{"formula": "Cu3AsS4", "sg": "I-42m", "case": "Te substituting for As, 1 in 5", "xc": "r²SCAN", "density of states within about 0.4 eV of the Fermi level [states/eV per atom]": 0.297}
{"formula": "tetragonal TaNi₄P₂", "sg": "P4₂/mnm", "case": "neutral nickel vacancy, 28-atom host supercell", "xc": "GGA-PBEsol", "density of states within about 0.4 eV of the Fermi level [states/eV per atom]": 0.652}
{"formula": "tetragonal BaCrNiAs₂", "sg": "I-4m2", "case": "neutral arsenic vacancy, 25-atom host supercell", "xc": "r²SCAN", "remark": "doubtful", "density of states within about 0.4 eV of the Fermi level [states/eV per atom]": 0.457, "spin polarisation near the Fermi level [%]": 69.87, "net spin moment of the cell [μB]": 13, "largest spin moment on one atom [μB]": 3.468}
{"formula": "monoclinic InAl₅N₃As₃", "sg": "Cm", "xc": "GGA-PBEsol", "density of states within about 0.4 eV of the Fermi level [states/eV per atom]": 0.070}
{"formula": "trigonal PtNiCuAl₃", "sg": "P3m1", "case": "substitutional cadmium on the copper site, substituted fraction x = 1/6", "xc": "GGA-PBEsol", "density of states within about 0.4 eV of the Fermi level [states/eV per atom]": 0.274}
{"formula": "tetragonal Sc₂Pd₂Pb", "sg": "P4/mbm", "case": "substitutional indium on the lead site, substituted fraction x = 1/6", "xc": "GGA-PBEsol", "density of states within about 0.4 eV of the Fermi level [states/eV per atom]": 0.552}
{"formula": "rhombohedral Ta₂VN₃", "sg": "R32", "xc": "TM", "density of states within about 0.4 eV of the Fermi level [states/eV per atom]": 0.088, "energy of mixing from TaN and VN in the P-6m2 structure [meV/atom]": 16.02}
{"formula": "tetragonal BaPtGe₃", "sg": "I4mm", "case": "substitutional copper on the platinum site, substituted fraction x = 1/5", "xc": "HSE", "density of states within about 0.4 eV of the Fermi level [states/eV per atom]": 0.282}
{"formula": "orthorhombic Sc₄InAl", "sg": "Amm2", "xc": "GGA-PBEsol", "density of states within about 0.4 eV of the Fermi level [states/eV per atom]": 1.161}
{"formula": "orthorhombic Ti₆Cu₄InPb₅", "sg": "Amm2", "xc": "GGA-PBEsol", "density of states within about 0.4 eV of the Fermi level [states/eV per atom]": 0.820}
{"formula": "trigonal Zn₂Al₇", "sg": "P-31m", "xc": "rev-vdW-DF2", "remark": "doubtful", "density of states within about 0.4 eV of the Fermi level [states/eV per atom]": 0.334}
{"formula": "trigonal V₈Ga₂C₃N₃", "sg": "P-3m1", "xc": "LDA", "density of states within about 0.4 eV of the Fermi level [states/eV per atom]": 0.618}
{"formula": "hexagonal Fr₂RbSb", "sg": "P6₃/mmc", "case": "substitutional phosphorus on the antimony site, substituted fraction x = 1/8", "xc": "GGA-PBEsol", "density of states within about 0.4 eV of the Fermi level [states/eV per atom]": 0.664}
{"formula": "trigonal Au₄In₃Sb₃", "sg": "P3m1", "xc": "AM05", "density of states within about 0.4 eV of the Fermi level [states/eV per atom]": 0.405}
{"formula": "monoclinic Ni₂Au₂In", "sg": "C2/c", "xc": "HSE", "density of states within about 0.4 eV of the Fermi level [states/eV per atom]": 0.375}
{"formula": "A15 V₃Ir", "xc": "HSE12s", "density of states within about 0.4 eV of the Fermi level [states/eV per atom]": 0.413}